DFT results

Compound & Theory & Remark & Bond dissociation energy at 0 K [eV] \\
\hline
gas-phase dissociation TeH(iPr) → TeH + iPr & ωB97M-V//ωB97X-D3(BJ) & not checked against measurements & 2.00 \\